Calculated properties

formula	space group	system	method	remark	highest phonon wavenumber at q = 0 (without LO–TO splitting) [cm⁻¹]
ZrPt₂S₅Se	P3m1	using the TiPt₂S₅Se cell parameters	rVV10	without LO-TO splitting	333
Ga3AlAs2Sb2	P3m1	-3% biaxial strain in the (11-20) plane, other dimensions held	optPBE-vdW	without LO-TO splitting	359
K4SeTe	R-3m	-	r2SCAN	without LO-TO splitting	127
LiVI3	P63/mmc	-	PBEsol	not the ground state; without LO-TO splitting	249
Rb₂AcBiS₄	P2/m	pressurized to 6 GPa	r2SCAN	without LO-TO splitting	285
GaAlN2	P-4m2	at 5 GPa	r2SCAN	without LO-TO splitting	812
Cu₂CdSnSe₃Te	Cm	-0.5% (010) biaxial strain	r2SCAN	without LO-TO splitting	222
WRh₂Ni	I4/mmm	-	r2SCAN	without LO-TO splitting	235